Computed values

SnSi3O6 in R3, no. 146, keeping the SnGe3O6 lattice by rev-vdW-DF2 -> bulk modulus 28 GPa
Mo3Rh2Cu3 in R32 by r2SCAN meta-GGA -> bulk modulus 219 GPa
W2MoInSe3 in P2_1/m, no. 11 by SevenNet-0 (machine-learned potential) -> bulk modulus 28 GPa
Hg3S2Se in P-4m2 by MACE-MPA-0 (machine-learned potential) -> bulk modulus 45 GPa
CrVNb2 in P4/mmm, no. 123 by HSE06 hybrid DFT -> bulk modulus 200 GPa
Cu4YLi in F-43m, no. 216 by PET-MAD-S 1.6 (machine-learned potential) -> bulk modulus 91 GPa
MnFe3Sn4 in R3 by PET-OMat-S (machine-learned potential) -> bulk modulus 109 GPa
Ga3B3As4Sb2 in P3m1 by MACE-MPA-0 (machine-learned potential) -> bulk modulus 72 GPa
Pt7Pd in Fm-3m by DFT (PBEsol) -> bulk modulus 280 GPa
NiCs2H5 in P4/mmm, no. 123 by DFT (PBEsol) -> bulk modulus 21 GPa
BaSrO2 in P4/mmm by r2SCAN meta-GGA -> bulk modulus 83 GPa
SnClI in Pnma by r2SCAN+rVV10 -> bulk modulus 16 GPa